Simulation summary

Calculations on the reaction SiH3CH3* → CH3* + SiH3* on Si-terminated CoSi2(111) precovered with 2.7 Me-amd per nm² (1.49 nm² cell, Me-amd: N,N'-dimethylacetamidinate) with RPBE//rev-vdW-DF2 (remark: the layer has a lower arrangement that the search missed; counts from the reactant's rearranged layer; the top may be too high, as its layer is in a higher form than the reactant's; the barrier may be too low, as DFT didn't follow the whole path) yield an energy of the activated complex relative to the reactant in the gas phase of 2.56 eV. Calculations on an orthorhombic (Pca2_1) HfO$_{2}$(111) ferroelectric capacitor with Ru(0001) electrodes at zero bias (6 cation planes thick, hcp Ru strained to fit the film, abrupt single-domain model, polarization counted from cubic fluorite, with 1 O added for each outermost cation at its top interface, polarized away from the top interface) with PBEsol on r2SCAN+rVV10 geometries (remark: not checked against measurements; includes any change in the interface's reconstruction) yield an oxidation energy of the stoichiometric interface (relative to O$_{2}$ at 0 K, uncorrected) of -2.23 eV per O added. Calculations on transfer of the CH$_{3}$C(O)CHC(CH$_{2}$)O ligand from adsorbed Ir(CH$_{3}$C(O)CHC(CH$_{2}$)O) to the Ir(100) surface, giving Ir* and CH$_{3}$C(O)CHC(CH$_{2}$)O* with harmonic transition-state theory on optB88-vdW//rev-vdW-DF2 (remark: the same calculation in rev-vdW-DF2 missed its lab check on barriers; the barrier may be too low, as DFT didn't follow the whole path) yield a log₁₀ of the forward rate constant k$_{f}$ (s⁻¹) at 200 °C of 5.4, a log₁₀ of the forward rate constant k$_{f}$ (s⁻¹) at 300 °C of 6.7, a log₁₀ of the forward rate constant k$_{f}$ (s⁻¹) at 400 °C of 7.6 and a log10 of the reverse reaction rate per site in s⁻¹ at unit coverages and 300 °C of 8.4. With DD-r2SCAN + one-dimensional multiphonon theory with HSE06 coupling, we obtain for an O$_{\mathrm{N}}$-H$_{\mathrm{i}}$ pair in beta-N$_{4}$Si$_{3}$ (3-coordinate N site, mean N–Si bond length 1.74 Å, spin-only moments 0 μB (charge -2) and 1 μB (charge -3), charge -2 in a higher-lying local minimum) (remark: it has rearranged away from the named sites; one charge is never the lowest (negative U); the pair isn't bound at some charges; the repulsion is overstated; such values missed their lab check badly, and real capture can be far faster) an electron-capture cross section of the -2 charge state at 300 K, direct multiphonon process of 3.2e-21 cm². With r2SCAN+rVV10, we obtain for the reaction Ga (adatom) + Si (top layer) → Ga (top layer) + Si (adatom) (an adatom's exchange into the top layer) on clean Si0.75Ge0.25(001)-2×1, strained to the lattice of Si (−1.0%) (2.36 nm² cell) (remark: not checked against measurements; a bare dimer is flat rather than buckled in some state; one random arrangement of the alloy) a ΔE‡ of 1.45 eV and a reverse reaction barrier of 0.89 eV. With r2SCAN meta-GGA, we obtain for Os on Al's site in alpha-Al2O3 (space group R-3c) (in its lowest form at each charge) (remark: not checked against measurements) a lowest principal value of the force dipole tensor at defect charge q = -1, Fermi level at the top of the valence band (positive when it dilates the crystal) of 8.6 eV, an intermediate principal value of the elastic dipole tensor (positive = expansive) for charge state -1, Fermi level at the VBM of 17.7 eV and a highest elastic dipole principal value for the defect with charge -1, Fermi level at the top of the valence band (expansion positive) of 17.7 eV. With HSE06 on r2SCAN geometries, we obtain for an H atom (neighbours Ga at 1.86 Å (which has 4 O); nearest O at 2.43 and 2.44 Å; H at 0.922 Å) at an O vacancy holding two H (charge +1; as H2; the missing O was bonded to 2 Ga and 2 Zn; nearest metals Ga at 2.2 Å, Ga at 2.3 Å, Zn at 2.3 Å, Zn at 2.4 Å and Zn at 3.4 Å) in Ga-Zn-O in the amorphous phase (Ga:Zn at. ratio 2:1) (remark: a learned potential made the glass; this form is never the stable one in HSE06) a s-orbital spin population in the atom's PAW sphere of 0.063 electrons. Calculations on the reaction CH3CH(CH3)OH* → CH3CH(CH3)O* + H* on Mo(110) precovered with 2.3 acac per nm² (1.75 nm² cell, acac: acetylacetonate) with r2SCAN+rVV10//rev-vdW-DF2 (remark: the same calculation in rev-vdW-DF2 missed its lab check on clean surfaces' barriers; the layer has a lower arrangement that the search missed; the clean surface's cell may differ in width) yield a transition-state destabilisation relative to the clean surface, both energies referenced to the gas (positive = less stable) of 0.33 eV. With LC-ωPBE-D3(BJ)/SMD//B3LYP-D4, we obtain for the cleavage of the Mo–O bond by aqueous HF$_{2}$⁻ in the MoO$_{2}$(OH)-OMoO$_{2}$OH cluster model of MoO$_{3}$ (1 M etchant, 3 more waters treated explicitly, bond from the metal to the incoming group forms first) (remark: this method missed its lab check; the change with temperature is unreliable; a lower path may exist; the metal has fewer neighbors than in many solids, so may react far more easily than its film; the metal may hold too few waters; ωB97M-V's barriers on metals are below measured ones; forms with a further bridge, which can be much lower, were left out) a base-10 logarithm of the per-bond Eyring rate in s⁻¹ at 80 °C and an etchant concentration of 1 mol L⁻¹ of 9.1. Calculations on a Pt$_{\mathrm{Si}}$-Zn$_{\mathrm{Si}}$ pair in diamond cubic Si (space group No. 227) (charge -1, spin 1/2, about Cs symmetry, nucleus: Pt with 3 Si at 2.32 to 2.34 Å and 1 Zn at 2.54 Å, part of the defect and with the most spin) with r2SCAN on HSE06 geometries (remark: transition-metal guests' couplings missed their lab check; sensitive to the k-mesh; much of the isotropic part may be the PAW potential's error; rough, as it's sensitive to the k-mesh; the orbital term is left out, and may be large; in a test radical the isotropic part was over 25% off the all-electron value) yield an isotropic ¹⁹⁵Pt hyperfine coupling constant A$_{iso}$ of -375 MHz. Calculations on atomic chlorine adsorbed on the Si-terminated (10$\bar{1}$2) surface of NbSi$_{2}$ with 16.3 preadsorbed fluorine atoms per nm² (supercell area of 1.53 nm²) with rev-vdW-DF2 (remark: this method missed its lab check on clean surfaces; the surface itself rearranges; the layer has a lower arrangement that the search missed; may include a further rebuilding of the surface) yield an adsorption energy, with more negative values meaning stronger binding of -2.76 eV. Calculations on a Ga atom (with a share of the trapped electrons; neighbours O at 1.96, 2.05, 2.05 and 2.16 Å; nearest metal Ga at 2.88 Å; 1.78 Å from the defect) at an O vacancy (charge 0; the missing O was bonded to 1 In and 2 Ga; nearest metals Ga at 1.8 Å, In at 1.8 Å, Ga at 2.6 Å, Ga at 3.3 Å and Ga at 3.3 Å) in a-InGaZnO (In:Ga:Zn = 1:4:1) with LAK on r2SCAN geometries (remark: such values missed their lab check; a learned potential made the glass) yield a C_Q(⁷¹Ga) of -6.9 MHz and an asymmetry parameter of the nuclear quadrupole interaction of 0.70. Calculations on the aqueous cleavage of the Si-O bond of Si(OH)3-OH by H3PO4 (6 further explicit waters, etchant at 1 mol/L, associative path) with PBE0-D3(BJ)/SMD//B3LYP-D4 (remark: this method missed its lab check) yield a G$_{rel}$ of the product complex (25 °C, reference: infinitely separated reactants) of 10.8 kJ mol⁻¹. Calculations on a parallel MgCl$_{2}$-on-ZrS$_{2}$ heterobilayer sliding from the AbC AbC to the AbC BcA configuration (stacking notation starts at the bottom, capitals mark anions, common in-plane lattice imposed on the layers) with r2SCAN+rVV10 (remark: not checked against measurements) yield an a-axis lattice constant of 3.654 Å, a ZrS$_{2}$ layer strain (biaxial) of -0.63 %, a MgCl$_{2}$ layer strain (biaxial) of 1.13 %, a change in the electrostatic potential discontinuity, top-side minus bottom-side vacuum of -35.2 mV, a switchable 2D sheet polarization (half the size of the change in dipole per area normal to the plane) of 0.156 pC/m and an interlayer binding energy per unit area in AbC AbC stacking of 13.19 meV/Å^2. With a mean-field microkinetic model on r2SCAN+rVV10//rev-vdW-DF2 (worse than guessing on published processes), we obtain for thermal ALD of Mo2N on Mo/N-terminated β-Mo2N(001) from MoH2Cp2, then H2, then NH3 (doses: 10 Pa for 2 s then 100 Pa for 10 s then 100 Pa for 10 s, with 5 s purges) (remark: this model missed its lab check; the model lacks some of a nitride's states, so a lack of growth may be false; the precursor already loosens a ligand as it lands; the model has no sink for the precursor's carbon, so any that stays limits growth; saturation is unsure, as dense layers rebuild the surface; self-limited growth, off the film's composition, with solid C favoured) a net growth per cycle of molybdenum at a deposition temperature of 300 °C of 0.17 atoms/nm², a net growth per cycle of nitrogen at a deposition temperature of 300 °C of 0.17 atoms/nm², a net growth per cycle of molybdenum at a deposition temperature of 400 °C of 0.67 atoms/nm² and a net growth per cycle of nitrogen at a deposition temperature of 400 °C of 0.67 atoms/nm². With transition-state theory on PBEsol with r2SCAN+rVV10's prefactor, we obtain for a single Sb adatom at a close-packed step on the Ag(100) surface (remark: the same calculation in r2SCAN+rVV10 missed its lab check on barriers) a single-path hop rate of a step-attached adatom along the step foot at 25 °C of 420000 s⁻¹, a single-path hop rate of a step-attached adatom along the step foot at 100 °C of 9.6e+06 s⁻¹, a single-path hop rate of a step-attached adatom along the step foot at 250 °C of 3.4e+08 s⁻¹ and a single-path hop rate of a step-attached adatom along the step foot at 400 °C of 2.4e+09 s⁻¹. With HISS, we obtain for oxygen vacancy with incorporated nitrogen near the interface between amorphous SiO$_{2}$ and the amorphous InGaZnO$_{4}$ beneath it (0.3 angstroms inside the SiO$_{2}$ (amorphous) from interface 1) (remark: one site in one model; the passivant doesn't stay bonded at the defect; includes a wider rearrangement of the stack; an unsure charge correction; its depth differs with its charge; the same calculation in HSE06 missed its lab check) a (+5/+1) charge transition level above the a-InGaZnO$_{4}$ VBM of 2.21 eV. With ωB97M-V//ωB97X-D3(BJ), we obtain for the gas-phase dissociative electron attachment e⁻ + MnCp(CO)(PF3) → Mn(CO)(PF3) + Cp⁻ (remark: not checked against measurements; a ground state's spin is unsure) a thermochemical onset at 0 K of 2.18 eV. Calculations on MoO$_{2}$Cl$_{2}$ on Si-terminated Mo$_{3}$Si(110) with 5.9 I atoms per nm² preadsorbed (supercell area of 1.35 nm²) with optB88-vdW//rev-vdW-DF2 (remark: the same calculation in rev-vdW-DF2 missed its lab check on clean surfaces) yield an adsorption energy, with more negative values meaning stronger binding of -0.74 eV. Calculations on N-doped 4H-SiC (P6₃mc, 0.781% of Si sites substituted, 3.8×10²⁰ cm⁻³) (r2SCAN cell dimensions of the dopant-free crystal, periodic neutral dopants, k site 4-fold coordinated by C, local point group m, spin-orbit effects excluded) with r2SCAN meta-GGA (remark: not checked against measurements; another form is close in energy, and other methods may prefer it) yield a change in energy on doping of the lowest component of the split majority-spin conduction band edge of -0.052 eV, a spectral weight of the lowest sublevel of the split conduction band edge (majority spin) of 27 %, an energy change from undoped to doped crystal for the second-lowest majority-spin sublevel of the conduction band minimum of 0.019 eV and a spectral weight of level 2 (second-lowest in energy) of the split conduction band edge, majority spin of 65 %. Calculations on one Ar atom in Zr$_{2}$Al$_{2}$O$_{7}$ in non-crystalline form (energetically preferred site in one glass model, centered 2.5 Å from the nearest atom of the unperturbed network, closest approach Ar–O at 2.64 Å) with rev-vdW-DF2 on r2SCAN+rVV10 geometries (remark: not checked against measurements; a learned potential made the glass) yield a solution energy E$_{sol}$ (gas-phase reference, negative = bound) of 1.24 eV. Calculations on the gas-phase ligand exchange NiCl2 + Si(CH3)3(N(CH3)2) → Ni(N(CH3)2)Cl + SiCl(CH3)3 with ωB97X-D3(BJ) yield a standard entropy of activation at 298 K (p° = 1 bar) on the triplet surface with respect to infinitely separated reactants of -184.5 J/(mol K) and a zero-point correction to the triplet barrier height measured from the separated reactants of 6.0 kJ mol⁻¹. Calculations on Mn substituting for Sc at the coincidence interface of Al3Sc(111) with two sheets of graphene (one solute atom per 0.87 nm², matched at 3:16 surface cells, rotated by 30°, graphene strained by 1.8% and 1.8%) with RPBE+D4 (remark: not checked against measurements; an idealized interface, with no sites tried inside the graphene) yield an E$_{seg}$,min (from a substitutional site in bulk Al$_{3}$Sc, negative if bound) of -0.45 eV. Calculations on an In atom (bonded to 6 O; 3.83 Å from the defect) at an O vacancy holding one H (charge +1; as H on metal; the missing O was bonded to 1 In and 2 Ga; nearest metals Ga at 1.6 Å, In at 2.2 Å, Ga at 2.8 Å, In at 3.4 Å and Ga at 3.6 Å) in In-Ga-O in the amorphous phase (In:Ga at. ratio 1:1) with r2SCAN meta-GGA (remark: such values missed their lab check, which had only other elements; a learned potential made the glass; includes a lasting rearrangement of the glass) yield a C_Q (e²qQ/h) of ¹¹⁵In of 350 MHz and an asymmetry parameter of the nuclear quadrupole interaction of 0.40.